fluorinated wurtzite ZnO(0001), with 5.6 bridging F per nm², surface Zn atom (bonded to 3 O and F; 1.2 Å below the adsorbate-free surface's top heavy atom; one of 4 alike) beside reacted acetic acid (split into C2H3O2 (on Zn) and H (on F)), coverage 0.92 per nm² | PBEsol ΔSCF on r²SCAN+rVV10 geometries (remark: its lab check passed, but had no case like this; the slab has an unscreened polarization field; the slab's own field lowers the top's lines by roughly 0.2 eV against the substrate's; other products may be lower) | zinc 2p3/2 core-electron binding energy shift (ΔCEBE) from the same level in the substrate: 0.40 eV
amorphous HfO2 with 6.7 OH groups/nm², Zn atom (in C2H5Zn; bonded to C, and to 2 O of the surface) of the adsorbed product of the step O-H* + ZnEt2 → O-ZnEt* + C2H6, adsorbed at an areal density of 0.84/nm² | r²SCAN ΔSCF on r²SCAN+rVV10 geometries (remark: not checked against measurements; one small patch, and a learned potential made the glass; the product may have lower forms) | Zn 2p3/2 binding energy shift with respect to the Zn atom bonded to 2 C in ZnEt2 vapour: -1.95 eV | initial-state part of the Zn 2p3/2 shift (relative to Zn bonded to 2 C in gaseous ZnEt2): -1.09 eV | final-state (screening) part of the Zn 2p3/2 shift (relative to Zn bonded to 2 C in gaseous ZnEt2): -0.86 eV